Relaxed structures from a DFT study of NF3 adsorbed on bare In0.5Ga0.5As(110)

They can include metastable forms and reference structures, such as a clean host or a free molecule. Learned potentials proposed many of the starting structures, and made any amorphous part.

A slab (As30F3Ga15In15N), relaxed in r2SCAN+rVV10 with the first 24 atoms held:
64
Lattice="10.1604 0 0 -0.0606 14.3474 0 0 0 26" pbc="T T F"
As 9.29 2.441 5
As 2.495 7.223 5.001
As 5.863 12.005 5.002
As 2.868 0.101 5.187
As 6.235 4.884 5.186
As 9.6 9.665 5.185
In 0.324 0.246 5.726
In 3.692 5.027 5.726
In 7.057 9.808 5.729
Ga 7.025 2.679 5.833
Ga 0.23 7.46 5.834
Ga 3.598 12.243 5.835
As 5.894 1.146 7.337
In 0.028 3.471 7.277
As 9.26 5.927 7.338
In 3.393 8.253 7.279
As 2.467 10.711 7.339
In 6.761 13.036 7.279
Ga 3.418 1.101 7.382
Ga 6.785 5.884 7.382
Ga -0.008 10.668 7.379
As 2.648 3.445 7.492
As 6.013 8.226 7.495
As 9.381 13.01 7.493
As 5.928 4.766 9.437
As 9.293 9.554 9.436
As 2.5 14.334 9.44
In 6.849 2.308 9.485
As 9.473 2.27 9.533
Ga 3.443 4.688 9.485
In 0.053 7.097 9.48
As 2.678 7.053 9.534
Ga 6.808 9.473 9.486
As 6.043 11.837 9.535
In 3.418 11.876 9.486
Ga 0.014 14.252 9.489
As 2.539 3.52 11.477
As 5.903 8.304 11.478
As 9.269 13.086 11.483
As 6.076 1.021 11.634
Ga 0.073 3.462 11.584
As 9.439 5.803 11.621
Ga 3.438 8.238 11.589
As 2.642 10.582 11.63
Ga 6.804 13.023 11.59
In 3.45 1.064 11.697
In 6.814 5.848 11.691
In 0.017 10.63 11.695
Ga 7.136 2.605 13.137
Ga 0.336 7.376 13.131
Ga 3.694 12.166 13.135
In 3.673 5.04 13.242
In 7.038 9.821 13.245
In 0.293 0.255 13.259
As 9.48 2.615 13.774
As 2.678 7.384 13.783
As 6.038 12.164 13.781
As 6.143 4.655 13.967
As 9.509 9.425 13.966
As 2.713 14.219 13.966
N 9.305 13.662 15.703
F 9.118 12.319 15.916
F 8.111 14.201 16.109
F -0.01 14.011 16.728

A slab (As30F3Ga15In15N), relaxed in r2SCAN+rVV10 with the first 24 atoms held:
64
Lattice="10.1604 0 0 -0.0606 14.3474 0 0 0 26" pbc="T T F"
As 9.29 2.441 5
As 2.495 7.223 5.001
As 5.863 12.005 5.002
As 2.868 0.101 5.187
As 6.235 4.884 5.186
As 9.6 9.665 5.185
In 0.324 0.246 5.726
In 3.692 5.027 5.726
In 7.057 9.808 5.729
Ga 7.025 2.679 5.833
Ga 0.23 7.46 5.834
Ga 3.598 12.243 5.835
As 5.894 1.146 7.337
In 0.028 3.471 7.277
As 9.26 5.927 7.338
In 3.393 8.253 7.279
As 2.467 10.711 7.339
In 6.761 13.036 7.279
Ga 3.418 1.101 7.382
Ga 6.785 5.884 7.382
Ga -0.008 10.668 7.379
As 2.648 3.445 7.492
As 6.013 8.226 7.495
As 9.381 13.01 7.493
As 5.93 4.764 9.436
As 9.293 9.551 9.434
As 2.501 14.334 9.44
In 6.846 2.304 9.491
As 9.472 2.272 9.532
Ga 3.447 4.69 9.482
In 0.052 7.093 9.484
As 2.677 7.053 9.533
Ga 6.808 9.473 9.485
As 6.043 11.838 9.534
In 3.419 11.875 9.485
Ga 0.015 14.255 9.486
As 2.546 3.524 11.474
As 5.903 8.3 11.473
As 9.266 13.086 11.479
As 6.079 1.021 11.645
Ga 0.083 3.462 11.58
As 9.439 5.803 11.629
Ga 3.439 8.237 11.588
As 2.641 10.579 11.628
Ga 6.801 13.021 11.591
In 3.451 1.066 11.696
In 6.812 5.843 11.693
In 0.016 10.63 11.691
Ga 0.337 7.384 13.135
Ga 3.696 12.161 13.133
In 0.302 0.261 13.239
Ga 7.136 2.589 13.178
In 3.674 5.041 13.245
In 7.038 9.815 13.239
As 9.5 2.617 13.771
As 2.68 7.386 13.783
As 6.038 12.156 13.78
As 6.145 4.663 13.972
As 9.508 9.436 13.967
As 2.707 14.211 13.964
N 6.738 1.353 15.621
F 7.606 0.34 15.962
F 5.52 0.829 15.968
F 6.96 2.272 16.619

A slab (As30F3Ga15In15N), relaxed in r2SCAN+rVV10 with the first 24 atoms held:
64
Lattice="10.1604 0 0 -0.0606 14.3474 0 0 0 26" pbc="T T F"
As 9.29 2.441 5
As 2.495 7.223 5.001
As 5.863 12.005 5.002
As 2.868 0.101 5.187
As 6.235 4.884 5.186
As 9.6 9.665 5.185
In 0.324 0.246 5.726
In 3.692 5.027 5.726
In 7.057 9.808 5.729
Ga 7.025 2.679 5.833
Ga 0.23 7.46 5.834
Ga 3.598 12.243 5.835
As 5.894 1.146 7.337
In 0.028 3.471 7.277
As 9.26 5.927 7.338
In 3.393 8.253 7.279
As 2.467 10.711 7.339
In 6.761 13.036 7.279
Ga 3.418 1.101 7.382
Ga 6.785 5.884 7.382
Ga -0.008 10.668 7.379
As 2.648 3.445 7.492
As 6.013 8.226 7.495
As 9.381 13.01 7.493
As 5.928 4.766 9.437
As 9.293 9.554 9.436
As 2.501 14.334 9.44
In 6.849 2.308 9.485
As 9.474 2.271 9.533
Ga 3.444 4.688 9.485
In 0.053 7.097 9.48
As 2.678 7.053 9.534
Ga 6.809 9.473 9.486
As 6.044 11.838 9.535
In 3.419 11.876 9.486
Ga 0.015 14.252 9.489
As 2.54 3.521 11.477
As 5.903 8.303 11.477
As 9.269 13.087 11.482
As 6.077 1.021 11.634
Ga 0.075 3.462 11.584
As 9.44 5.804 11.622
Ga 3.438 8.239 11.589
As 2.643 10.582 11.631
Ga 6.804 13.023 11.59
In 3.451 1.065 11.696
In 6.815 5.848 11.691
In 0.018 10.63 11.694
Ga 7.137 2.606 13.137
Ga 0.337 7.379 13.132
Ga 3.697 12.167 13.136
In 3.674 5.041 13.242
In 7.038 9.819 13.243
In 0.295 0.255 13.257
As 9.482 2.615 13.774
As 2.679 7.384 13.783
As 6.04 12.162 13.781
As 6.145 4.657 13.968
As 9.509 9.429 13.966
As 2.715 14.22 13.966
N 9.301 13.671 15.696
F 9.105 12.332 15.927
F 8.108 14.221 16.09
F -0.017 14.03 16.72

A slab (As30F3Ga15In15N), relaxed in r2SCAN+rVV10 with the first 24 atoms held:
64
Lattice="10.1604 0 0 -0.0606 14.3474 0 0 0 26" pbc="T T F"
As 9.29 2.441 5
As 2.495 7.223 5.001
As 5.863 12.005 5.002
As 2.868 0.101 5.187
As 6.235 4.884 5.186
As 9.6 9.665 5.185
In 0.324 0.246 5.726
In 3.692 5.027 5.726
In 7.057 9.808 5.729
Ga 7.025 2.679 5.833
Ga 0.23 7.46 5.834
Ga 3.598 12.243 5.835
As 5.894 1.146 7.337
In 0.028 3.471 7.277
As 9.26 5.927 7.338
In 3.393 8.253 7.279
As 2.467 10.711 7.339
In 6.761 13.036 7.279
Ga 3.418 1.101 7.382
Ga 6.785 5.884 7.382
Ga -0.008 10.668 7.379
As 2.648 3.445 7.492
As 6.013 8.226 7.495
As 9.381 13.01 7.493
As 5.907 4.749 9.418
As 9.314 9.572 9.433
As 9.464 2.246 9.524
In 6.84 2.292 9.498
Ga 3.436 4.663 9.501
As 2.645 7.024 9.481
In 0.011 7.106 9.503
Ga 6.848 9.511 9.452
In 3.399 11.86 9.518
As 6.032 11.855 9.544
Ga 0.017 14.231 9.502
As 2.502 14.335 9.455
Ga 3.625 8.318 11.309
As 6.036 8.327 11.445
As 2.518 3.594 11.517
As 9.284 13.052 11.508
Ga 0.049 3.448 11.562
As 9.368 5.769 11.59
Ga 6.814 13.037 11.605
As 6.057 1.04 11.665
In 3.425 1.123 11.702
In 6.728 5.8 11.69
As 2.642 10.535 11.694
In 0.001 10.554 11.743
F 3.223 7.148 12.729
Ga 7.047 2.683 13.175
Ga 3.716 12.169 13.158
In 0.269 0.291 13.259
In 7.09 9.823 13.296
In 3.392 5.051 13.541
Ga 0.027 7.026 13.497
As 9.426 2.65 13.777
As 6.064 12.168 13.802
As 6.004 4.74 13.993
As 9.557 9.333 14.031
As 2.696 14.228 13.957
As 1.369 5.796 15.13
N 2.311 7.499 15.617
F 3.702 7.137 15.675
F 2.016 7.652 16.988
